First-principles data

## Co-Ru-Al compound CoRu2Al3 [P4/mmm]
DFT-r2SCAN results
Co 3d PDOS at EF (states/eV/Co atom): 0.65
Ru 4d PDOS at EF (states/eV/Ru atom): 1.26
Al 3p PDOS at EF (states/eV/Al atom): 0.14

## Ba-Sn compound Ba3Sn5 [Cmcm]
DFT-r2SCAN results
Ba 5d PDOS at EF (states/eV/Ba atom): 0.51
Sn 5s PDOS at EF (states/eV/Sn atom): 0.019
Sn 5p PDOS at EF (states/eV/Sn atom): 0.38

## La2FeGe3 [Fmmm]
DFT-r2SCAN results
La 5d PDOS at EF (states/eV/La atom): 0.22
La 4f PDOS at EF (states/eV/La atom): 0.046
Fe 3d PDOS at EF (states/eV/Fe atom): 0.46
Ge 4s PDOS at EF (states/eV/Ge atom): 0.008
Ge 4p PDOS at EF (states/eV/Ge atom): 0.11

## Ag-Au compound Ag5Au [Amm2]
DFT-r2SCAN results
Ag 4d PDOS at EF (states/eV/Ag atom): 0.039
Au 5d PDOS at EF (states/eV/Au atom): 0.081

## Ta-Al compound Ta5Al [Cmmm]
DFT-r2SCAN results
Ta 5d PDOS at EF (states/eV/Ta atom): 0.88
Al 3p PDOS at EF (states/eV/Al atom): 0.37

## Ba3Pt7In2 [R-3m]
DFT-r2SCAN results
Ba 5d PDOS at EF (states/eV/Ba atom): 0.35
Pt 5d PDOS at EF (states/eV/Pt atom): 0.32
In 5s PDOS at EF (states/eV/In atom): 0.080
In 5p PDOS at EF (states/eV/In atom): 0.47

## Ti4SiC2 [Cmcm]
DFT-r2SCAN results
Ti 3d PDOS at EF (states/eV/Ti atom): 0.65
Si 3p PDOS at EF (states/eV/Si atom): 0.12
C 2p PDOS at EF (states/eV/C atom): 0.067

## Ba3AuGa [Fmmm]
DFT-r2SCAN results
Ba 5d PDOS at EF (states/eV/Ba atom): 0.90
Au 5d PDOS at EF (states/eV/Au atom): 0.040
Ga 4s PDOS at EF (states/eV/Ga atom): 0.031
Ga 4p PDOS at EF (states/eV/Ga atom): 0.53

## Y2AlSiC [P21/m]
DFT-r2SCAN results
Y 4d PDOS at EF (states/eV/Y atom): 0.53
Al 3p PDOS at EF (states/eV/Al atom): 0.26
Si 3p PDOS at EF (states/eV/Si atom): 0.16
C 2p PDOS at EF (states/eV/C atom): 0.10

## Fe2Er2Si2C [C2/m]
DFT-r2SCAN results
Er 5d PDOS at EF (states/eV/Er atom): 0.32
Fe 3d PDOS at EF (states/eV/Fe atom): 0.57
Si 3p PDOS at EF (states/eV/Si atom): 0.14
C 2p PDOS at EF (states/eV/C atom): 0.094

## Pd2LaSbAs [P4/nmm]
DFT-r2SCAN results
La 5d PDOS at EF (states/eV/La atom): 0.32
La 4f PDOS at EF (states/eV/La atom): 0.095
Pd 4d PDOS at EF (states/eV/Pd atom): 0.22
Sb 5s PDOS at EF (states/eV/Sb atom): 0.024
Sb 5p PDOS at EF (states/eV/Sb atom): 0.38
As 4s PDOS at EF (states/eV/As atom): 0.026

## Cr-Ni-Rh compound Cr2NiRh [Pmmn]
DFT-r2SCAN results
Cr 3d PDOS at EF (states/eV/Cr atom): 0.77
Ni 3d PDOS at EF (states/eV/Ni atom): 0.68
Rh 4d PDOS at EF (states/eV/Rh atom): 0.61

## Ti-V-Bi compound Ti10VBi5 [I422]
DFT-r2SCAN results
Ti 3d PDOS at EF (states/eV/Ti atom): 1.00
V 3d PDOS at EF (states/eV/V atom): 0.57
Bi 6s PDOS at EF (states/eV/Bi atom): 0.006
Bi 6p PDOS at EF (states/eV/Bi atom): 0.071

## Ta-Ni-Ga compound TaNi12Ga3 [P4/mmm]
DFT-r2SCAN results
Ta 5d PDOS at EF (states/eV/Ta atom): 0.17
Ni 3d PDOS at EF (states/eV/Ni atom): 0.58
Ga 4s PDOS at EF (states/eV/Ga atom): 0.059
Ga 4p PDOS at EF (states/eV/Ga atom): 0.10

## Sc-Mg-Ti compound Sc2MgTi [P4/mmm]
DFT-r2SCAN results
Sc 3d PDOS at EF (states/eV/Sc atom): 0.39
Ti 3d PDOS at EF (states/eV/Ti atom): 0.24

## Sr-Au-In compound Sr4Au2In5 [P2/m]
DFT-r2SCAN results
Sr 4d PDOS at EF (states/eV/Sr atom): 0.41
Au 5d PDOS at EF (states/eV/Au atom): 0.043
In 5s PDOS at EF (states/eV/In atom): 0.042
In 5p PDOS at EF (states/eV/In atom): 0.57

## Bi4La4O3S8F [I-42m]
r2SCAN+rVV10 results
La 5d PDOS at EF (states/eV/La atom): 0.016
La 4f PDOS at EF (states/eV/La atom): 0.006
Bi 6s PDOS at EF (states/eV/Bi atom): 0.007
Bi 6p PDOS at EF (states/eV/Bi atom): 0.68
O 2p PDOS at EF (states/eV/O atom): 0.006
S 3p PDOS at EF (states/eV/S atom): 0.047

## D03 Fe3Ge
DFT-r2SCAN results
Fe 3d PDOS at EF (states/eV/Fe atom): 0.79
Ge 4s PDOS at EF (states/eV/Ge atom): 0.036
Ge 4p PDOS at EF (states/eV/Ge atom): 0.23

## Y-Ni-Al compound Y4NiAl [P21/m]
DFT-r2SCAN results
Y 4d PDOS at EF (states/eV/Y atom): 0.83
Ni 3d PDOS at EF (states/eV/Ni atom): 0.33
Al 3p PDOS at EF (states/eV/Al atom): 0.54

## Zr-Ag-In compound Zr5AgIn4 [P4/mmm]
DFT-r2SCAN results
Zr 4d PDOS at EF (states/eV/Zr atom): 0.90
Ag 4d PDOS at EF (states/eV/Ag atom): 0.065
In 5s PDOS at EF (states/eV/In atom): 0.027
In 5p PDOS at EF (states/eV/In atom): 0.14

## Sc-Pd-Ga compound ScPdGa [P63/mmc]
DFT-r2SCAN results
Sc 3d PDOS at EF (states/eV/Sc atom): 0.51
Pd 4d PDOS at EF (states/eV/Pd atom): 0.18
Ga 4s PDOS at EF (states/eV/Ga atom): 0.023
Ga 4p PDOS at EF (states/eV/Ga atom): 0.41

## Ba-Zn-Bi compound Ba4ZnBi8 [Pmm2]
r2SCAN+rVV10 results
Ba 5d PDOS at EF (states/eV/Ba atom): 0.17
Zn 3d PDOS at EF (states/eV/Zn atom): 0.007
Bi 6s PDOS at EF (states/eV/Bi atom): 0.027
Bi 6p PDOS at EF (states/eV/Bi atom): 0.37

## niobium molybdenum telluride NbMoTe4 [Pm]
r2SCAN+rVV10 results
Nb 4d PDOS at EF (states/eV/Nb atom): 0.34
Mo 4d PDOS at EF (states/eV/Mo atom): 0.31
Te 5s PDOS at EF (states/eV/Te atom): 0.003
Te 5p PDOS at EF (states/eV/Te atom): 0.065

## cobalt nickel antimonide Co2NiSb6 [P-31m]
DFT-r2SCAN results
Co 3d PDOS at EF (states/eV/Co atom): 0.65
Ni 3d PDOS at EF (states/eV/Ni atom): 0.18
Sb 5s PDOS at EF (states/eV/Sb atom): 0.023
Sb 5p PDOS at EF (states/eV/Sb atom): 0.41

## Cs-Au compound Cs3Au2 [Pnma]
DFT-r2SCAN results
Au 5d PDOS at EF (states/eV/Au atom): 0.010

## Zr4AuC2Bi [P-6m2]
DFT-r2SCAN results
Zr 4d PDOS at EF (states/eV/Zr atom): 0.85
Au 5d PDOS at EF (states/eV/Au atom): 0.12
C 2p PDOS at EF (states/eV/C atom): 0.15
Bi 6s PDOS at EF (states/eV/Bi atom): 0.011
Bi 6p PDOS at EF (states/eV/Bi atom): 0.26

## GdPo [P-6m2]
r2SCAN+rVV10 results
Gd 5d PDOS at EF (states/eV/Gd atom): 0.21
Gd 4f PDOS at EF (states/eV/Gd atom): 0.013
Po 6p PDOS at EF (states/eV/Po atom): 0.010

## Mg-Pt-Ga compound Mg3Pt4Ga4 [Immm]
DFT-r2SCAN results
Pt 5d PDOS at EF (states/eV/Pt atom): 0.24
Ga 4s PDOS at EF (states/eV/Ga atom): 0.088
Ga 4p PDOS at EF (states/eV/Ga atom): 0.45

## SrY2Si6 [P6/mmm]
DFT-r2SCAN results
Sr 4d PDOS at EF (states/eV/Sr atom): 0.31
Y 4d PDOS at EF (states/eV/Y atom): 0.53
Si 3p PDOS at EF (states/eV/Si atom): 0.32

## Ca-Au-Sn compound CaAu6Sn2 [P4/mmm]
DFT-r2SCAN results
Ca 3d PDOS at EF (states/eV/Ca atom): 0.29
Au 5d PDOS at EF (states/eV/Au atom): 0.081
Sn 5s PDOS at EF (states/eV/Sn atom): 0.083
Sn 5p PDOS at EF (states/eV/Sn atom): 0.35

## Zr-Ga-Sn compound Zr5Ga2Sn [I4/mcm]
DFT-r2SCAN results
Zr 4d PDOS at EF (states/eV/Zr atom): 0.92
Ga 4s PDOS at EF (states/eV/Ga atom): 0.018
Ga 4p PDOS at EF (states/eV/Ga atom): 0.20
Sn 5s PDOS at EF (states/eV/Sn atom): 0.010
Sn 5p PDOS at EF (states/eV/Sn atom): 0.070

## calcium yttrium scandium telluride Ca3YSc3Te8 [R-3m]
r2SCAN+rVV10 results
Ca 3d PDOS at EF (states/eV/Ca atom): 0.22
Y 4d PDOS at EF (states/eV/Y atom): 0.38
Sc 3d PDOS at EF (states/eV/Sc atom): 1.29
Te 5s PDOS at EF (states/eV/Te atom): 0.003
Te 5p PDOS at EF (states/eV/Te atom): 0.048